Calculated properties

| Crystal | Symmetry | Functional | Remark | Result |
|---|---|---|---|---|
| Bi2Sb2SeTe5 | C2/m | r2SCAN+rVV10 | doubtful: it includes the strain energy of another functional's geometry | ΔE_f -0.2 eV atom⁻¹ |
| B20 NiSi | P2_13 | PBEsol | - | a-axis lattice constant 4.469 Å |